DFT results

At the HSE06 level, the point defect Tc_Mg in magnesium monoxide (charge 0, spin 1/2, about D4h symmetry, nucleus: Mg with 6 O at 2.09 to 2.12 Å, 2.99 Å from the atom with the most spin, mean of 4 alike) shows a CQ(²⁵Mg) of 0.89 MHz and a ∫(ρ↑ − ρ↓) dV over the atom's Voronoi cell of 0.003 electrons. According to HISS, a Ga dangling bond (backed by three N) near the interface of SiO2 on GaN(1-100) (0.7 Å into the GaN from interface 2, total charge +1, reaction: Ga-H + H on an anion → bare Ga + H2) (remark: one path at one site in one model; the reactants have a lower arrangement; not checked against measurements) has an initial state (IS) energy with the zero set at the noninteracting neutral dangling bond, gas-phase H₂ and GaN valence-band-edge hole of -3.11 eV.